compound, space group, case, theory, remark, result
cubic C (carbon), "Fd-3m, #227", "substitutional Se atom, charge -1, spin 1/2, about Cs symmetry, nucleus: C with 4 C at 1.51 to 1.55 Å, 3.78 Å from the atom with the most spin, mean of 2 alike", r2SCAN on HSE06 geometries, this charge is never the stable one; probably depends on the cell's size; in a test radical the isotropic part was over 25% off the all-electron value, A_iso(¹³C) 24.7 MHz; ¹³C anisotropic hyperfine parameter b (A∥ = a + 2b) 1.03 MHz
4H-SiC, P63mc, "Cl on C's site next to vanadium (V, which isn't a vacancy) on Si's site, 4H polytype, charge 0, spin 1, on the quasi-cubic site of C and the quasi-cubic site of Si, about Cs symmetry, nucleus: C with 4 Si at 1.87 to 1.89 Å, 4.04 Å from the atom with the most spin, mean of 4 alike", PBEsol on HSE06 geometries, -, A_iso(¹³C) 4.57 MHz; ¹³C anisotropic hyperfine parameter b (A∥ = a + 2b) 0.53 MHz; site spin magnetisation (Voronoi-cell integration) 0.008 electrons